Q: What does PBE+U give for FeSb2O4 [P42/mbc]?
A: The frequency of the highest optical mode at Γ with LO–TO splitting is 684 cm-1.